Calculated properties

crystal; case; method; remark; decadic logarithm of the reactive sticking coefficient at 300 °C in the absence of blocking by the layer
the reaction Ru(chd)(CO)3* → Ru(CO)3* + chd* on Ru(10-15) precovered with 5.9 O per nm²; 1.69 nm² cell, chd: 1,3-cyclohexadiene; harmonic transition-state theory on optB88-vdW//rev-vdW-DF2; "the same calculation in rev-vdW-DF2 missed its lab check on clean surfaces' barriers; the barrier may be far too high, as the path may not begin at the reactant's lowest pose; the layer rearranges into a higher form than its reference, and a lower one may exist; the search may have missed a lower arrangement of the layer; DFT didn't follow the whole path; may be too fast, as any rise to the separated fragments isn't counted"; 0.0